* 3C-SiC:Zn (F-43m, [Zn] = 1.5×10²¹ cm⁻³, 3.12% of C sites), periodic array of neutral dopants, at the undoped r2SCAN lattice, no spin-orbit coupling: DFT (r2SCAN) (remark: not checked against measurements) computed host bandgap before doping 1.720 eV
* GaN (hexagonal, P63mc) with 6.25% P occupancy on the N site (2.7×10²¹ cm⁻³), periodic array of neutral dopants, at the undoped r2SCAN lattice, no spin-orbit coupling: TASK on r2SCAN geometries (remark: not checked against measurements) computed host bandgap before doping 2.987 eV, computed doped-supercell band gap (filled to empty bands, sampled k-points) 2.223 eV
* 3C-SiC (F-43m) with Cd on 6.25% of the Si sites (3.0×10²¹ cm⁻³), periodic array of neutral dopants, at the undoped r2SCAN lattice, no spin-orbit coupling: HSE06 on r2SCAN geometries (remark: not checked against measurements) computed host bandgap before doping 2.223 eV
* BP (F-43m) with Si on 3.12% of the P sites (1.3×10²¹ cm⁻³), periodic array of neutral dopants, at the undoped r2SCAN lattice, no spin-orbit coupling: TASK on r2SCAN geometries (remark: not checked against measurements) computed host bandgap before doping 1.479 eV